## the gas-phase reaction Ru(EtCp)(dmpd) + H2 → Ru(EtCp)H + Hdmpd, dmpd: 2,4-dimethylpentadienyl
r2SCAN-D4//PBE0-D3(BJ) results
remark: not checked against measurements
reaction enthalpy at 298 K: 281.4 kJ/mol

## ligand substitution in aqueous medium according to [Cu(H$_2$O)$_4$]⁺ + CH$_2$N$_5$⁻ → [Cu(CH$_2$N$_5$)(H$_2$O)] + 3 H$_2$O, ligand, in any protonation state: 5-aminotetrazolate
r2SCAN-D4/SMD//B3LYP-D4 with 12 explicit outer waters results
remark: the same calculation in ωB97M-V/SMD missed its lab check; the method's mean absolute error on like measurements is 1.9 log units
log10 of the binding constant at 25 °C: 8.1

## non-crystalline Al$_2$O$_3$ on (001)-oriented In$_2$O$_3$ in the bixbyite structure, O atom (bonded to 3 Al at 1.78 to 1.92 Å; 2.0 Å into the amorphous Al2O3 from the interface) in a stack
HSE06 results
remark: one small model of the interface
intrinsic-atomic-orbital (IAO) charge of O (ground state): -0.89 e

## dissociation of adsorbed SiHF$_2$ into adsorbed SiF$_2$ and H on Rh(211)
optB88-vdW//rev-vdW-DF2 results
remark: not checked against measurements
reaction energy (each species adsorbed separately): -1.06 eV

## bare AlN(10$\bar{1}$0) surface, C atom (in CH3In; bonded to 3 H and In) of reacted InMe3 (split into CH3In (on N) and 2 × CH3 (on Al)), surface coverage 1.08 nm⁻²
r2SCAN ΔSCF on r2SCAN+rVV10 geometries results
remark: its lab check passed, but had no case like this; other products may be lower
core-level C 1s binding energy (from the vacuum level of the adsorbate-free surface, calibrated to one measured line): 289.48 eV

## GaAs:Ge (F-43m, N_Ge = 6.9×10²⁰ cm⁻³, 3.12% of As sites), neutral dopants on a regular lattice, r2SCAN cell of the dopant-free crystal, SOC off
r2SCAN results
remark: not checked against measurements
shift of the valence band edge on doping (aligned at the host's cores): 0.118 eV
spectral weight kept by the valence band edge: 95 %
share of the valence band edge on Ge: 5.8 %
shift of the conduction band edge on doping (aligned at the host's cores): 0.073 eV
spectral weight kept by the conduction band edge: 96 %
share of the conduction band edge on Ge: 0.9 %

## clean copper (100) surface, ordered monolayer of the carboxylic acid C7H6O2 (R-COOH → RCOO* + ½ H2, R = phenyl), 3.94 molecules per square nanometre, with 2 in the computational cell
rev-vdW-DF2 results
remark: not checked against measurements
reaction energy per molecule (from the uncoated surface and the gas, negative if favourable): -1.25 eV
reaction energy per area (from the uncoated surface and the gas, negative if favourable): -4.9 eV/nm²
work function of the uncoated surface: 4.84 eV

## carbon-depositing step CCN* → CN* + C* on the (0001) face of ruthenium
rev-vdW-DF2 results
C-C distance in the transition state (breaking bond): 1.79 Å
magnitude of the transition state's imaginary frequency (rigid slab): 468 cm-1
net Bader charge on the adsorbate in the transition state: -1.04 e
zero-point correction to the forward barrier: -0.08 eV

## NaCl-type MgO with 4 Be substituted for Mg per 16 formula units, one quasi-random cell, (111) film clamped to the lattice of NbN, space group P1, pseudocubic axes a ≤ b ≤ c, single domain at 0 K and fixed strain
r2SCAN+rVV10 with PBEsol's Born charges and ε∞ results
remark: this method missed its lab check; the rock-salt cell is probably only metastable; the rock-salt cell is far from its ideal form; for one orientation of the dopants; r2SCAN+rVV10 misses the rise in permittivity seen in real (Be,Mg)O films
mean static permittivity: 10.8
static permittivity normal to the film: 11.3
static permittivity along a: 6.22
static permittivity along b: 8.20
static permittivity along c: 18.0

## pristine W(110), reaction HfCl4 → HfCl3* + Cl* at a full inhibitor layer of C6H6 (bound by C6H6 → C6H5* + ½ H2; 2.7 per nm²), less one molecule per cell,, A = 1.48 nm² per cell
rev-vdW-DF2//r2SCAN+rVV10 results
remark: not checked against measurements; its electronic state is in doubt
reaction energy (from the separated reactants to the adsorbed products): -2.52 eV

## Mo(OH)Cl$_4$(ads) → MoCl$_4$(ads) + OH(ads) on Mo$_3$Si(110) with Si termination
rev-vdW-DF2 results
Mo-O distance in the transition state (breaking bond): 3.07 Å
magnitude of the transition state's imaginary frequency (rigid slab): 103 cm-1
net Bader charge on the adsorbate in the transition state: -1.92 e
zero-point correction to the forward barrier: -0.03 eV

## substrate-free Hf$_{0.5}$Zr$_{0.5}$O$_2$ film with a thickness of 7 cation layers, cut parallel to the (010) plane of the polar Pca21 crystal, polar axis along c, alternating Hf and Zr planes, clean surfaces
r2SCAN+rVV10 results
remark: not checked against measurements
spacing between cation layers 1 and 2 (counted from the face with the higher vacuum level): 2.666 Å
spacing between cation layers 2 and 3 (counted from the face with the higher vacuum level): 2.538 Å
spacing between cation layers 3 and 4 (counted from the face with the higher vacuum level): 2.685 Å
spacing between cation layers 4 and 5 (counted from the face with the higher vacuum level): 2.340 Å
spacing between cation layers 5 and 6 (counted from the face with the higher vacuum level): 2.705 Å
spacing between cation layers 6 and 7 (counted from the face with the higher vacuum level): 2.271 Å

## amorphous In-Ga-Zn oxide (In:Ga:Zn = 3:1:2), In atom (neighbours O at 2.07, 2.14, 2.28 and 2.29 Å; nearest metal In at 2.98 Å; 1.96 Å from the defect) with the most spin in its sphere at an O vacancy (charge +1; the missing O was bonded to 3 In and 1 Ga; nearest metals In at 2.0 Å, In at 2.2 Å, In at 2.3 Å, Ga at 2.9 Å and Zn at 3.2 Å)
r2SCAN results
remark: not checked against measurements; a learned potential made the glass; this method's Ga and In couplings were 30 to 70% too small in two measured radicals; the isotropic part lacks core polarization; this form is never the stable one in HSE06
isotropic ¹¹⁵In hyperfine coupling: 2495 MHz
principal ¹¹⁵In hyperfine value (smallest in size): 2430 MHz
principal ¹¹⁵In hyperfine value (middle in size): 2431 MHz
principal ¹¹⁵In hyperfine value (largest in size): 2623 MHz

## gas-phase EI fragmentation SiOCl + e⁻ → [SiO]⁺ + Cl + 2e⁻
r2SCAN-D4//ωB97X-D3(BJ) results
remark: not checked against measurements
thermochemical threshold energy at 0 K: 13.56 eV

## antipolar orthorhombic (Pbca) Hf0.5Zr0.5O2 with Al on 6.25% of the cation sites and compensating vacancies on 1.56% of the O sites, clamped to the polar phase's (001) plane at -2% biaxial strain, in its own lowest orientation, one quasi-random Hf15Zr15Al2O63 cell
r2SCAN results
remark: not checked against measurements
theoretical band gap (counting any defect levels): 4.21 eV

## rutile SnO$_2$, F atom occupying an O lattice site paired with a Sn monovacancy (F$_{O}$–V$_{Sn}$), charge -2, spin 1/2, about C1 symmetry, nucleus: Sn with 6 O at 2.02 to 2.08 Å, 2.07 Å from the atom with the most spin
HSE06 results
remark: the isotropic part lacks core polarization
isotropic ¹¹⁹Sn hyperfine coupling a: 240 MHz
axial ¹¹⁹Sn hyperfine coupling b (A∥ = a + 2b): 5.29 MHz